{"compound": "tetragonal Ga1 O4 V1", "space_group": "I4_1/amd", "method": "MS2", "remark": "doubtful", "electron effective mass [m_e]": 1.95}
{"compound": "cubic Hf1 Na1 Nb1 O6 Sr1", "space_group": "F-43m", "method": "LAK", "electron effective mass [m_e]": 0.57}